Formula & Case & Functional & Remark & Result \\
\hline
trimethylsilylated α-cristobalite SiO₂(101) (2.4 OSiMe3/nm², 2.4 OH/nm²) & Hf atom (bonded to 4 F, and to O of the surface) of intact adsorbed HfF4, coverage 0.61 × 10¹⁴ cm⁻² & PBEsol ΔSCF on r2SCAN+rVV10 geometries & not checked against measurements; one of several forms of this termination; less sure for a transition metal in a compound & core-level Hf 4f7/2 binding-energy shift (relative to Hf bonded to 4 F in gaseous HfF4) -2.26 eV \\
clean (1̄11) face of HfO₂ in the monoclinic phase & surface Hf atom (bonded to 5 O, and to F of the adsorbate; 1.4 Å below the adsorbate-free surface's top heavy atom) beside reacted XeF2 (split into Xe (on Hf) and 2 × F (on Hf)), coverage 0.76 × 10¹⁴ cm⁻² & HSE06 ΔSCF on r2SCAN+rVV10 geometries & its lab check passed, but had no case like this; other products may be lower; less sure for a transition metal in a compound & core-level Hf 4f7/2 binding-energy shift (relative to the substrate's own line) 0.12 eV \\